gas-phase reaction GeCl3(O2CH) → GeHCl3 + CO2 by r2SCAN-D4//PBE0-D3(BJ) (remark: not checked against measurements) => one-step enthalpic barrier at 298 K 176.0 kJ/mol
α-cristobalite SiO2(101) with 4.9 Si-H per nm², etch step (*O)3SiH + HF(g) + NH3(g) → (*O)3SiF + H2(g) + NH3(g) (HF replacing H, with NH3 as the proton's relay), 1.63 nm² cell by r2SCAN+rVV10 (remark: this method missed its lab check on barriers; a higher saddle may lie on the way; the saddle covers only a later part of the step; the saddle covers only part of the step) => transition-state energy relative to the adsorbed products 1.40 eV